crystal, symmetry, case, functional, result
alpha-diarsenic tritelluride, "C2/m, no. 12", "isolated sheet, 2 layers thick", PBE+D3(BJ), electron affinity 4.2 eV
Zn2SeS, Cm, -, HSE06@PBE, calculated band gap 2.8 eV